## KZnP, (11-20) slab, thickness ~8 Å, Rb replacing the outermost K atoms
N12-SX results
calculated band gap: 2.11 eV

## Ta2W5 (R-3m), Hf substituting for W (next to 4 Ta and 4 W), 1 in 20
DFT-PBEsol results
density of states within about 0.4 eV of the Fermi level: 0.487 states/eV per atom

## VNCl4 (P-1), neutral N interstitial, 36-atom cell
r2SCAN+D3(BJ) results
net spin moment of the cell: 3 μB
largest spin moment on one atom: 1.651 μB

## Al3B3As4Sb2 (P3m1)
DFT-PBEsol results
calculated gap between filled and empty levels: 0.000 eV